First-principles data

- hexagonal PtRhNi2Si2 (P-62m, #189): DFT (r2SCAN) bulk modulus 231 GPa